First-principles data

A nanosheet of tantalum(IV) sulfide was studied in DFT-r2SCAN, where its softest optical mode frequency at q = 0 (negative if unstable) equals 207.7 cm^-1.

Within SevenNet-0 (machine-learned potential), a nanosheet of WCrO$_6$ (remark: without LO-TO splitting) is found to have a top zone-centre optical mode of 1031 cm^-1.

Within MACE-MPA-0 (machine-learned potential), PbCaZr$_2$O$_6$ (I-42m, #121) is found to have a V/N of 14.1 Å^3/atom.

Within GW (G0W0 from PBE), TlI (F-43m) is found to have a calculated lowest direct bandgap of 4.236 eV. Experiment gives TlI (Cmcm) a band gap of 2.8 eV.

Within DFT-PBEsol, NiSi2 (Fm-3m) (+2% biaxial strain in the (001) plane, other dimensions held) is found to have an average nearest-neighbor distance of 2.369 angstrom, a shortest Si–neighbor distance in the first coordination shell of 2.369 angstrom and a longest center-to-vertex distance in the Si coordination polyhedron of 2.369 angstrom.

Pb$_3$Zr$_2$SnO$_9$ (Amm2, #38) was studied in SevenNet-l3i5 (machine-learned potential), where its formation energy per atom equals -2.08 eV per atom.

Within DFT-PBE, Al3NPAs (P3m1) (+0.75% uniaxial strain along [0001]) is found to have a lattice parameter along the a axis of 3.679 angstrom, a lattice constant c of 9.239 angstrom, a ρ of 3.080 g/cm^3, an average nearest-neighbor distance of 2.165 angstrom, a shortest Al–neighbor distance in the first coordination shell of 1.901 angstrom and a longest center-to-vertex distance in the Al coordination polyhedron of 2.468 angstrom.

Within DFT-HSE06, SnNF (F-43m, #216) is found to have a calculated band gap of 1.30 eV.